DFT results

interstitial O in loosely packed, low-density amorphous InGaZnO₄ (5.24 g/cm³), at a site where it rests at charge 0 as a peroxide ion, with O bonded to Ga at 1.99 Å, In at 2.21 Å, and O bonded to Zn at 2.07 Å, In at 2.25 Å, Zn at 2.29 Å by HSE06 (relaxed in HSE06) (remark: a learned potential made the glass; not checked against measurements, and a related check on crystals missed; the RPA puts such levels lower in energy; one site in one model; includes a lasting rearrangement of the glass) → transition level below conduction band (0/-2) 1.16 eV
aqueous [ZnBr(H₂O)₅]⁺ ion, singlet with an octahedral ligand arrangement by B3LYP-D4/C-PCM with no outer waters → O-H bond length of the most positive H 0.971 Å, zero-point energy 321.1 kJ/mol, coordination number of Zn 6